Simulation summary

tantalum tungsten nitride TaWN2 in Imm2
functional: WC
D(E) averaged from about 0.2 eV below to about 0.2 eV above E_F: 0.353 states/eV per atom
Fermi-surface average of v_F: 5.389 10⁵ m/s

ordered Sn0.25Si0.75O2 in P3, +3% equibiaxial strain in (0001)
functional: GGA-PBEsol
E_strain: 5.385 meV per atom
direction-averaged in-plane stress σ_ip (positive for tension): 2.555 GPa

ZrVCSi in R3m
functional: PET-OMat-S (machine-learned potential)
lowest zone-centre optic mode frequency (negative when imaginary): 160.4 cm⁻¹

cobalt nickel silicide CoNi3Si4 in R3, +3% equibiaxial strain in (0001)
functional: GGA-PBE
atomic volume: 11.6 Å3/atom

Ti4Al2CN in P-3m1, +2.25% equibiaxial strain in (0001)
functional: PET-OMat-S (machine-learned potential)
atomic volume: 14.1 Å3/atom

ScSnSe2I in I-4m2, +2% uniaxial strain along [001]
functional: GGA-PBE
calculated E_g: 0.72 eV

ordered W0.25Mo0.75S2 in Imm2
functional: GFN1-xTB (tight binding)
remark: doubtful: it relaxed to a cell whose proportions differ from the given one's by over 8%
electron effective mass m*: 0.83 m0

ordered AlP0.75As0.25 in Cm
functional: MACE-MPA-0 (machine-learned potential)
bulk modulus B: 95 GPa